DFT results

triclinic Ag₄Mg₂Ge₂Te₅S₃ (P1) by GGA-PBEsol -> hole mass (harmonic mean over directions) 0.289 m_e, energy of mixing from Ag2MgGeS4 and Ag2MgGeTe4 in the Ama2 structure 24.44 meV/atom
Tl3AsSeS2 (Cm) by GGA-PBE -> hole mass (harmonic mean over directions) 0.698 m_e
cubic NaO₃Br (P2₁3) by GGA-PBEsol -> hole mass (harmonic mean over directions) 3.566 m_e
YLuNi2Sb2 (P-4m2) by LDA (remark: doubtful: the gap is so narrow that the bands may be inverted) -> hole mass (harmonic mean over directions) 0.235 m_e
AgCrP2Se6 (C2) by rev-vdW-DF2 -> hole mass (harmonic mean over directions) 0.648 m_e, largest spin moment on one atom 2.848 μB
monoclinic InGaAl₄N₆ (Pm) by GGA-PBE (remark: doubtful) -> hole mass (harmonic mean over directions) 0.713 m_e
tetragonal HfZrTiGeO₈ (I4̄) by LDA -> hole mass (harmonic mean over directions) 1.868 m_e
rhombohedral KO₃Br (R3m) by r2SCAN+D3(BJ)-ATM -> hole mass (harmonic mean over directions) 1.389 m_e
MgZn3CdO5 (Cm) by PBE+D3(BJ) -> hole mass (harmonic mean over directions) 0.491 m_e
monoclinic Hf₂ZrS₄Te₂ (C2/m), sheet, 1L nanosheet by optB88-vdW -> hole mass (harmonic mean over directions) 0.242 m_e
monoclinic ZnSnO₃ (C2/m) by PBE+rVV10L (remark: doubtful) -> hole mass (harmonic mean over directions) 3.323 m_e
Al6As2PSb3 (P31m) by PBE+D3(BJ) -> hole mass (harmonic mean over directions) 0.249 m_e, energy of mixing from Al2AsSb and Al2PSb in the P3m1 structure -1.433 meV/atom
triclinic NaLiAg₈Cl₁₀ (P1̄) by GFN1-xTB (tight binding) (remark: doubtful: it relaxed to a cell whose proportions differ from the given one's by over 8%) -> hole mass (harmonic mean over directions) 3.054 m_e, shear modulus (Hill average) 9.58 GPa, Young's modulus (Hill average) 26.94 GPa, highest zone-centre vibration of the computed cell 316.9 cm⁻¹, energy of mixing from NaAg4Cl5 and LiAg4Cl5 in the C2/m structure -7.805 meV/atom, Poisson's ratio (Hill average) 0.406
tetragonal ordered ZnS₀.₈Te₀.₂ (I4̄m2) by r²SCAN -> hole mass (harmonic mean over directions) 0.473 m_e
rhombohedral Al₈C₄S₃O (R3m) by PBE+D2 (remark: doubtful) -> hole mass (harmonic mean over directions) 0.494 m_e
rhombohedral BN, sheet, 2L by vdW-DF2 -> hole mass (harmonic mean over directions) 1.305 m_e